According to DD-PBE0 on HSE06 geometries, the point defect Ru$_{\mathrm{Al}}$ in wurtzite AlN (charge -2, spin 3/2, about C3v symmetry, nucleus: Al with 4 N at 1.82 to 1.91 Å, 3.27 Å from the atom with the most spin, mean of 3 alike) (remark: the isotropic part lacks core polarization) has a ²⁷Al Fermi contact coupling A$_{iso}$ of 2.36 MHz and a ²⁷Al anisotropic hyperfine constant b (A∥ = a + 2b) of 0.42 MHz.

According to PBEsol on HSE06 geometries, N$_{\mathrm{O}}$–Mg$_{\mathrm{Al}}$ in sapphire (Al$_{2}$O$_{3}$) (charge +3, spin 1/2, about C1 symmetry, nucleus: Al with 6 O at 1.79 to 2.15 Å, 2.56 Å from the atom with the most spin) (remark: the isotropic part lacks core polarization) has a ²⁷Al Fermi contact coupling A$_{iso}$ of 3.00 MHz and a ²⁷Al anisotropic hyperfine constant b (A∥ = a + 2b) of 1.36 MHz.